First-principles data

Q: What does revPBE0 give for Pb incorporated on the Sc sublattice (Pb_Sc) in thortveitite-type scandium pyrogermanate [C2/m, monoclinic] (sublattice concentration 1/6)?
A: The computed largest eigenvalue gap in the neighborhood of the Fermi level is 3.528 eV, the computed HOMO-LUMO gap is 1.817 eV, the net spin magnetic moment per cell is 1 Bohr magnetons and the maximum atom-resolved spin moment is 0.222 Bohr magnetons.

Task: estimate the HSE06 result for Hg2Se2Te5Zn5 [P1, triclinic].
Answer: computed largest eigenvalue gap in the neighborhood of the Fermi level 1.142 eV and computed HOMO-LUMO gap 1.142 eV

Task: estimate the PBEsol result for Pb incorporated on the Mg sublattice (Pb_Mg) in cubic perovskite rubidium magnesium chloride (sublattice concentration 1/7).
Answer: computed largest eigenvalue gap in the neighborhood of the Fermi level 4.388 eV and computed HOMO-LUMO gap 4.388 eV

Q: What does HSE06 give for S incorporated on the Se sublattice (S_Se) in zinc-blende magnesium selenide (sublattice concentration 1/27)?
A: The computed largest eigenvalue gap in the neighborhood of the Fermi level is 3.681 eV and the computed HOMO-LUMO gap is 3.681 eV.
Measurements on undoped MgSe (zinc blende, F-43m) find a band gap of 4.05 eV (300 K).

Task: estimate the CAM-B3LYP result for a neutral O vacancy defect (Vac_O) (1-fold site) in potassium indium tungstate [P-3m1, trigonal] (supercell of 36 atoms) (remark: doubtful).
Answer: computed largest eigenvalue gap in the neighborhood of the Fermi level 6.430 eV

Task: estimate the HSE06 result for neutral F at an interstitial site (F_i) in NbO8ScSi2 [I-4, tetragonal] (supercell of 48 atoms) (remark: doubtful).
Answer: computed largest eigenvalue gap in the neighborhood of the Fermi level 2.015 eV

Task: estimate the HSE06 result for neutral H at an interstitial site (H_i) in melilite-type Ba2CoGe2O7 (supercell of 24 atoms).
Answer: computed largest eigenvalue gap in the neighborhood of the Fermi level 2.195 eV, computed HOMO-LUMO gap 2.195 eV, net spin magnetic moment per cell 5 Bohr magnetons and maximum atom-resolved spin moment 2.598 Bohr magnetons

Task: estimate the ωB97X result for a neutral F vacancy defect (Vac_F) (site 1 of 2) in post-perovskite sodium zinc fluoride (supercell of 30 atoms) (remark: doubtful).
Answer: computed largest eigenvalue gap in the neighborhood of the Fermi level 5.144 eV and net spin magnetic moment per cell 1 Bohr magnetons

Q: What does evGW0@r2SCAN give for a neutral Hg vacancy defect (Vac_Hg) in Ba2HgPSb [P-1, triclinic] (supercell of 30 atoms)?
A: The computed largest eigenvalue gap in the neighborhood of the Fermi level is 1.036 eV and the computed HOMO-LUMO gap is 1.036 eV.

Q: What does HSE06 give for Ga incorporated on the Zn sublattice (Ga_Zn) (next to 4 Te) in ordered ZnS0.2Te0.8 [Cm, monoclinic] (sublattice concentration 1/25)?
A: The computed largest eigenvalue gap in the neighborhood of the Fermi level is 1.751 eV and the computed HOMO-LUMO gap is 0.000 eV.

Task: estimate the r2SCAN result for KBaSb [P63/mmc].
Answer: computed largest eigenvalue gap in the neighborhood of the Fermi level 0.684 eV and computed HOMO-LUMO gap 0.684 eV

Task: estimate the r2SCAN+rVV10 result for Sn substituting for Sb (site 4 of 4) in Ga5AlAs2Sb4 [Pmm2] (1 in 8).
Answer: computed largest eigenvalue gap in the neighborhood of the Fermi level 0.302 eV and computed HOMO-LUMO gap 0.000 eV